DFT results

| Crystal | Space group | Case | Theory | Computed band gap [eV] |
|---|---|---|---|---|
| ZrIrAs | P-6m2, hexagonal | - | r2SCAN | 0.00 |
| TaNi₅ (1 0 0) surface | Cmmm, orthorhombic | 9.0 Å thick layer | PBEsol | 0.00 |